HfZr2Se2Te4 [Cm], sheet, 1 layer; GAM; mean density of states in a window of roughly ±0.2 eV centred on E<sub>F</sub> 0.240 states/eV per atom
Ti<sub>4</sub>AlSb [#12]; vdW-DF2; mean density of states in a window of roughly ±0.2 eV centred on E<sub>F</sub> 0.901 states/eV per atom
WRu6Al5 [Cmmm], (010) surface, 12.7 Å film; DFT-PBEsol; mean density of states in a window of roughly ±0.2 eV centred on E<sub>F</sub> 0.666 states/eV per atom
MnFeSi<sub>2</sub> [#4], (100)-oriented surface, 4.4 Å thick; DFT-r2SCAN; mean density of states in a window of roughly ±0.2 eV centred on E<sub>F</sub> 0.599 states/eV per atom; spin polarisation of the electronic states near the Fermi level -30.86 %; maximum atom-resolved spin moment 3.275 μB